First-principles data

According to LDA, CuTl₅ [P4/mmm, tetragonal] has a density of states within about 0.2 eV of the Fermi level of 0.517 states/eV per atom. At the rVV10 level, Hf3Fe4Al [R-3m] shows a density of states within about 0.2 eV of the Fermi level of 0.956 states/eV per atom. At the TM level, rhombohedral LaNiO₃ shows a density of states within about 0.2 eV of the Fermi level of 0.310 states/eV per atom. At the PBEsol+SOC level, Fe₂Si [P6̄2m, hexagonal] shows a density of states within about 0.2 eV of the Fermi level of 0.690 states/eV per atom, a largest spin moment on one atom of 2.173 μB and a largest orbital moment on one atom, in size of 0.057 μB. According to MS-PBEl, Ta₄Pd₃Au [Pm, monoclinic] has a density of states within about 0.2 eV of the Fermi level of 0.677 states/eV per atom. At the vdW-DF3-opt2 level, Cu₂PbS₂Te [Imm2, orthorhombic] (at a pressure of 0.5 GPa) shows a density of states within about 0.2 eV of the Fermi level of 0.722 states/eV per atom. At the PBEsol level, Ni3Fe2Co [Cm] shows a density of states within about 0.2 eV of the Fermi level of 0.972 states/eV per atom, a spin polarisation near the Fermi level of -66.02 % and a largest spin moment on one atom of 2.570 μB. According to HSE06, AgCo2AlTe4 [I-42m] (remark: not the ground state; doubtful: it relaxed to a cell whose proportions differ from the given one's by over 8%) has a density of states within about 0.2 eV of the Fermi level of 0.438 states/eV per atom.